First-principles data

[r²SCAN] AlPS4 (space group I-4), -1% biaxial strain in the (001) plane: calculated smallest direct gap = 3.054 eV